Q: What does r2SCAN give for Mg2LaSc3Zr2O2 in Fmmm?
A: The mean distance from La to its 2 nearest neighbours is 2.597 Å.